1. B2 FeSi: WC (remark: doubtful: the average over energy may be far from the value at the Fermi level itself, and can even change the other way) mean density of states in a window of roughly ±0.4 eV centred on EF 0.482 states/eV per atom
2. PdW31 [Fm-3m]: AM05 mean density of states in a window of roughly ±0.4 eV centred on EF 0.532 states/eV per atom
3. La2Pd4Ga3Si [C222], neutral Si-on-Ga antisite (4-fold site), 30-atom cell: PBEsol mean density of states in a window of roughly ±0.4 eV centred on EF 0.588 states/eV per atom
4. PrIrGe [Pnma]: HSE12s mean density of states in a window of roughly ±0.4 eV centred on EF 0.211 states/eV per atom, spin polarisation in the vicinity of the Fermi level -1.28 %, largest local magnetic moment (spin contribution) 2.003 Bohr magnetons
5. TiNbMoAl2 [P-1]: LDA mean density of states in a window of roughly ±0.4 eV centred on EF 0.746 states/eV per atom
6. Pd5Au2Te [C2/m], Ag substituting for Pd (next to 8 Pd and 4 Te), 1 in 20: PBEsol mean density of states in a window of roughly ±0.4 eV centred on EF 0.600 states/eV per atom
7. Ti3InS6 [R-3], neutral Ti interstitial, 40-atom cell: LDA mean density of states in a window of roughly ±0.4 eV centred on EF 0.482 states/eV per atom
8. La2Au3 [I4/mmm]: PBEsol mean density of states in a window of roughly ±0.4 eV centred on EF 0.629 states/eV per atom
9. Pt2CuAl [P4/mmm], Hg-on-Al substitution, 1 of 8 replaced: r2SCAN+rVV10 mean density of states in a window of roughly ±0.4 eV centred on EF 0.225 states/eV per atom
10. Sr4IrRuO8 [Cmmm]: r²SCAN mean density of states in a window of roughly ±0.4 eV centred on EF 0.212 states/eV per atom, spin polarisation in the vicinity of the Fermi level -56.19 %
11. Mg3RhZn8 [R3m], Sn-on-Zn substitution (site 3 of 4), doped with 3.12% tin: LDA mean density of states in a window of roughly ±0.4 eV centred on EF 0.247 states/eV per atom
12. TiRu2Pt2Al3 [P4mm]: r2SCAN+SOC mean density of states in a window of roughly ±0.4 eV centred on EF 0.305 states/eV per atom
13. Co5Pd3 [I4/mmm], Ni-on-Co substitution (next to 8 Co and 4 Pd), doped with 20% nickel: r²SCAN mean density of states in a window of roughly ±0.4 eV centred on EF 0.828 states/eV per atom, spin polarisation in the vicinity of the Fermi level -69.14 %, net μ_spin per cell 9.801 Bohr magnetons, largest local magnetic moment (spin contribution) 2.115 Bohr magnetons
14. Zr2Cu2GeSiP2 [P-4m2]: vdW-DF2 mean density of states in a window of roughly ±0.4 eV centred on EF 0.168 states/eV per atom
15. MgZnGa [P-6m2], Li-on-Zn substitution, 1 of 12 replaced: r2SCAN+D3(BJ) mean density of states in a window of roughly ±0.4 eV centred on EF 0.264 states/eV per atom
16. Ti3WAl2C2 [P3m1], neutral W on the Al site (next to 6 Al and 6 Ti), 32-atom simulation cell: HSE06 mean density of states in a window of roughly ±0.4 eV centred on EF 0.333 states/eV per atom
17. Sc2Ga5Al [Pbam], neutral Sc monovacancy, 32-atom simulation cell: PBEsol mean density of states in a window of roughly ±0.4 eV centred on EF 0.364 states/eV per atom
18. Zr6RuTe2 [P31m], neutral Zr monovacancy (13-fold site), 27-atom simulation cell: r²SCAN mean density of states in a window of roughly ±0.4 eV centred on EF 0.789 states/eV per atom
19. CoPt2Al [I4/mmm], Ge-on-Al substitution, 1 of 8 replaced: r²SCAN mean density of states in a window of roughly ±0.4 eV centred on EF 0.282 states/eV per atom, spin polarisation in the vicinity of the Fermi level -18.67 %, net μ_spin per cell 17.5 Bohr magnetons, largest local magnetic moment (spin contribution) 2.025 Bohr magnetons
20. TiNb2TaC4 [P4/mmm]: LDA mean density of states in a window of roughly ±0.4 eV centred on EF 0.351 states/eV per atom
21. CuAsSe [Pnma], Si-on-As substitution, 1 of 8 replaced: BLYP mean density of states in a window of roughly ±0.4 eV centred on EF 0.192 states/eV per atom
22. MgNi2In [P4/mmm]: r2SCAN-L mean density of states in a window of roughly ±0.4 eV centred on EF 0.557 states/eV per atom
23. Be6NiZn [R-3m], Ga-on-Be substitution (next to 10 Be, 1 Ni and 3 Zn), 1 of 24 replaced: TM mean density of states in a window of roughly ±0.4 eV centred on EF 0.188 states/eV per atom
24. V3W5 [P4/mmm], neutral vanadium on the W site (next to 5 V and 9 W), 32-atom simulation cell: optB88-vdW mean density of states in a window of roughly ±0.4 eV centred on EF 0.670 states/eV per atom